First-principles data

Si dangling bond (backed by two O and one Si) with P in place of the Si near the interface of SiO2 on Si(111), distance from interface 1 into the amorphous SiO₂: 1.4 Å by DFT (r2SCAN) (remark: one site in one model; one charge is only metastable; the same calculation in HSE06 missed its lab check) => (0/-1) charge transition level above the Si VBM 2.05 eV